Calculated properties

r2SCAN meta-GGA gives FeNiB (Fmmm) a G of 117 GPa and a tensile modulus of 302 GPa.